Simulation summary

Within rev-vdW-DF2, the band of the symmetric C-H stretch of CH3 bonded to Si (3 modes per cell) at the reacting site before the step O-SiMe3* + MoO2Cl2 → O-MoO2Cl* + SiMe3Cl (earlier: SiMe3(NMe2) binds at O-H and loses NMe2 as HNMe2) on alpha-cristobalite SiO2 (101) surface carrying 4.9 × 10¹⁴ single silanols/cm² (1.6 nm² cell) (remark: such values missed their lab check in r2SCAN+rVV10) is found to have a harmonic wavenumber (intensity-weighted mean) of 2931 cm-1.